## CoNi2 (space group C2/c), (010) surface, 11.0 Å film
r2SCAN results
surface energy γ: 2.65 J m⁻²

## (100)-oriented tetragonal AgSb5Sn4 surface (space group #139), 8.5 Å film
HSE06 results
remark: doubtful: it includes the strain energy of another functional's geometry
surface energy γ: 0.21 J m⁻²

## (10-10)-oriented rhombohedral BaHfS3 surface (space group #167), 6.1 Å film
PET-MAD-S 1.6 (machine-learned potential) results
surface energy γ: 0.76 J m⁻²

## (100)-oriented monoclinic Ba2PdPt surface (space group #11), 5.7 Å film
MACE-MPA-0 (machine-learned potential) results
surface energy γ: 0.29 J m⁻²

## Ta2NbWC4 (space group P4mm), (110) surface, 11.1 Å film
HSE06 results
remark: doubtful: it includes the strain energy of another functional's geometry
surface energy γ: 1.53 J m⁻²

## (0001)-oriented hexagonal Au3V surface (space group #194), 9.2 Å film
PBEsol results
remark: not the ground state
surface energy γ: 1.27 J m⁻²

## Ti3Mo2Pt (space group P4/mmm), (110) surface, 8.9 Å film
PBEsol results
surface energy γ: 2.35 J m⁻²

## (001)-oriented cubic NiSb2 surface (space group #205), 12.4 Å film
BEEF-vdW results
remark: doubtful: it includes the strain energy of another functional's geometry
surface energy γ: 0.63 J m⁻²